Compound; Symmetry; Method; Remark; Result; measured
Ni2InGaO5; P2; r2SCAN+U; -; "largest atomic magnetic moment 1.70 μ_B; saturation magnetic polarisation J_s 0.12 T; energy of the lowest non-ferromagnetic order relative to the ferromagnetic state -50 meV per magnetic atom"; -
monoclinic MnCu3LiTeO6; C2; r2SCAN+U; -; "largest atomic magnetic moment 4.24 μ_B; saturation magnetic polarisation J_s 0.00 T; energy of the lowest non-ferromagnetic order relative to the ferromagnetic state -1 meV per magnetic atom"; -
Lu4O5; P-1; r2SCAN; the magnetic order is undecided; "largest atomic magnetic moment 0.02 μ_B; saturation magnetic polarisation J_s 0.02 T"; -
MnGeTe3; R-3; r2SCAN; -; "largest atomic magnetic moment 4.18 μ_B; saturation magnetic polarisation J_s 0.31 T; magnitude of the spin polarisation of the Fermi-level density of states 100 %; energy of the lowest non-ferromagnetic order relative to the ferromagnetic state 37 meV per magnetic atom"; -
MnAs; F-43m; r2SCAN; -; "largest atomic magnetic moment 3.93 μ_B; saturation magnetic polarisation J_s 1.00 T; magnitude of the spin polarisation of the Fermi-level density of states 100 %; energy of the lowest non-ferromagnetic order relative to the ferromagnetic state 65 meV per magnetic atom"; "MnAs (NiAs type, P63/mmc): ordered moment = 3.5 μB (powder, for Mn, 130 K, magnetic form factor extrapolated to zero scattering vector, neutron diffraction); MnAs (P63/mmc): saturation magnetisation = 1.09 T (low temperature, T to 0 K)"
orthorhombic Ga2Ru3MnZr6O2; Imm2; r2SCAN; -; "largest atomic magnetic moment 3.36 μ_B; saturation magnetic polarisation J_s 0.00 T; magnitude of the spin polarisation of the Fermi-level density of states 0.00 %; energy of the lowest non-ferromagnetic order relative to the ferromagnetic state -27 meV per magnetic atom"; -
monoclinic TaGaPtTe5; P21/m; r2SCAN+rVV10; -; "largest atomic magnetic moment 0.57 μ_B; saturation magnetic polarisation J_s 0.00 T; magnitude of the spin polarisation of the Fermi-level density of states 0.00 %; energy of the lowest non-ferromagnetic order relative to the ferromagnetic state -28 meV per magnetic atom"; -
tetragonal ZrFeO4; I4/mcm; r2SCAN+U; -; "largest atomic magnetic moment 3.29 μ_B; saturation magnetic polarisation J_s 0.00 T; energy of the lowest non-ferromagnetic order relative to the ferromagnetic state -92 meV per magnetic atom"; -
triclinic SnFeSe3; P-1; HSE06+D3; -; "largest atomic magnetic moment 3.43 μ_B; saturation magnetic polarisation J_s 0.00 T; energy of the lowest non-ferromagnetic order relative to the ferromagnetic state -75 meV per magnetic atom"; -
triclinic Mn7Mg8Li31N28; P1; r2SCANh; the magnetic order is undecided; "largest atomic magnetic moment 1.58 μ_B; saturation magnetic polarisation J_s 0.19 T; energy of the lowest non-ferromagnetic order relative to the ferromagnetic state 2 meV per magnetic atom"; -
monoclinic molybdenum pentoxide (Mo2O5); Pc; r2SCAN+U; -; "largest atomic magnetic moment 1.43 μ_B; saturation magnetic polarisation J_s 0.00 T; energy of the lowest non-ferromagnetic order relative to the ferromagnetic state -81 meV per magnetic atom"; -
hexagonal InTiCo2; P63/mmc; r2SCAN; -; "largest atomic magnetic moment 1.48 μ_B; saturation magnetic polarisation J_s 0.00 T; magnitude of the spin polarisation of the Fermi-level density of states 0.00 %"; -
monoclinic Fe3CrAs3; P21/m; r2SCAN+rVV10; -; "largest atomic magnetic moment 3.14 μ_B; saturation magnetic polarisation J_s 0.00 T; magnitude of the spin polarisation of the Fermi-level density of states 0.00 %; energy of the lowest non-ferromagnetic order relative to the ferromagnetic state -32 meV per magnetic atom"; -
monoclinic IrRu2O7; C2/c; r2SCAN+rVV10; -; "largest atomic magnetic moment 0.87 μ_B; saturation magnetic polarisation J_s 0.00 T; magnitude of the spin polarisation of the Fermi-level density of states 0.00 %; energy of the lowest non-ferromagnetic order relative to the ferromagnetic state -81 meV per magnetic atom"; -
monoclinic CuAg2PO4; P21/c; r2SCAN+rVV10; the magnetic order is undecided; "largest atomic magnetic moment 0.65 μ_B; saturation magnetic polarisation J_s 0.10 T; magnitude of the spin polarisation of the Fermi-level density of states 86 %; energy of the lowest non-ferromagnetic order relative to the ferromagnetic state 0.0 meV per magnetic atom"; -
cubic Al3GaFe4; Im-3m; PBEsol; -; "largest atomic magnetic moment 0.70 μ_B; saturation magnetic polarisation J_s 0.34 T; magnitude of the spin polarisation of the Fermi-level density of states 73 %; energy of the lowest non-ferromagnetic order relative to the ferromagnetic state 18 meV per magnetic atom"; -